Q: What does LAK on r²SCAN geometries give for Re-doped InGaZnO4 (R3m, 11.1% of Zn sites substituted, 1.4×10²¹ cm⁻³) (crystal with Ga and Zn in separate layers, periodic array of neutral dopants, at the undoped r2SCAN lattice, site symmetry 1, no spin-orbit coupling) (remark: the same calculation in HSE06 missed its lab check; another form is close in energy, and other methods may prefer it)?
A: The E_F − E_V is 3.415 eV, the upward shift of the absorption onset energy is 1.426 eV, the optical effective mass of electrons m*_opt is 0.491 m₀ and the Drude plasma frequency is 1.96 eV.

Task: estimate the r²SCAN+rVV10 result for the etch step (*Si)3SiBr + H2O(g) + H2O(g) → (*Si)3Si(OH) + HBr(g) + H2O(g) (H2O replacing Br, with a second H2O as the proton's relay) on Si(111) with a monolayer of Br (one on each outermost Si atom) (1.15 nm² cell) (remark: this method missed its lab check on barriers).
Answer: activation barrier relative to the adsorbed reactants 1.50 eV, E_TS (relative to separated reactants) 0.96 eV and transition-state energy relative to the adsorbed products 1.72 eV

Task: estimate the r2SCAN result for Ge_Si-V_O in quartz (silicon(IV) oxide) (#154) (net spin 1 μB at charge -1 and 0 μB at charge -2) (remark: the same atoms are lower as another defect; such values missed their lab check).
Answer: luminescence band width at 0 K for capture of a hole by the defect with charge -2 0.60 eV

Q: What does rev-vdW-DF2 + harmonic transition-state theory give for migration of the C atom deeper into ZrSi2 at its Si-terminated (021) surface (axes c < a < b, 1.6 C atoms/nm², from its most stable site up to 2.58 Å deep to that 2.58 to 5.16 Å deep) (remark: not checked against measurements; a host atom moved far off its site)?
A: The log₁₀ rate constant (s⁻¹) at 200 °C is -10.9, the log₁₀ rate constant (s⁻¹) at 300 °C is -6.8 and the log₁₀ rate constant (s⁻¹) at 400 °C is -3.9.

Q: What does PBEsol on rescaled r²SCAN geometries give for a free-standing [110] NW (diameter 0.65 nm) of ditantalum silicide (#140) (18 atoms per repeat, as Ta12Si6) (remark: not checked against measurements)?
A: The formation energy per atom relative to the parent bulk crystal at 0 K is 1.879 eV/atom and the excess energy per unit nominal surface area at 0 K is 3.07 J m-2.

Task: estimate the r2SCAN result for O_i close to the Si(001)–Si2N2O boundary (4.4 Å into the amorphous Si2N2O from interface 1, bonded to 2 Si at charge 0, bonded to 3 Si at charge -2, Fermi level at the VBM of Si, against O2 molecules) (remark: one site in one model; not checked against measurements).
Answer: formation energy, charge state -1 0.35 eV

Q: What does rev-vdW-DF2 give for the reaction Si2H6* → SiH3SiH2* + H* on Si-terminated Mo3Si(110) precovered with 3.0 CO per nm² (1.35 nm² cell) (remark: not checked against measurements; an adsorbate has partly split)?
A: The energy of reaction with all species adsorbed separately is -0.41 eV.

Q: What does ωB97X-D3(BJ) give for the gas-phase protolysis NbH3Cp2 + HI → NbH3CpI + CpH?
A: The Nb–I internuclear separation for the new bond in the first-listed product is 2.63 Å, the Mayer bond order of the first product's new niobium–iodine bond is 1.05, the partial atomic charge (Hirshfeld) on Nb in product 1 is 0.45 e, the H-C distance (new bond, second product) is 1.11 Å and the MBO(H–C) for the new bond in the second product is 0.92.

Q: What does r2SCAN give for vacancy-compensated Ge-doped ZnO in the layered hexagonal phase, kept flat, with 2.08% Ge and 2.08% vacancies per cation site (stress-free, one quasi-random Zn46GeO48 cell) (remark: not checked against measurements)?
A: The cell parameter a is 3.420 Å and the cell length c is 4.461 Å.

Task: estimate the r2SCAN result for the Be_Ta defect in titanium tantalum nitride TiTaN2 (#141) (an ordered alloy) (remark: not checked against measurements).
Answer: solution energy of Be relative to bulk Be and bulk Ta 0.22 eV

Task: estimate the r²SCAN + T-matrix and Boltzmann transport result for the Cl_N defect in boron nitride (#216) (neutral, 1e20 defects/cm³) (remark: this method missed its lab check).
Answer: reduction in lattice thermal conductivity at 300 K 56 % and extra thermal resistivity at T = 300 K 1.6 m K/kW

Task: estimate the r²SCAN molecular dynamics result for the Al PKA in aluminium antimonide (#216) (bonded to 4 Sb, 144-atom cell at 0 K, kicked about 3° off [111], 3° from pointing at a bonded neighbour, on a line that passes 0.1 Å from the Sb atom 2.7 Å ahead, one trajectory after a recoil of 13.1 eV).
Answer: recoil atom kinetic energy after 408.19 fs 0.08 eV, recoil atom kinetic energy after 607.85 fs 0.01 eV and recoil atom kinetic energy after 914.64 fs 0.01 eV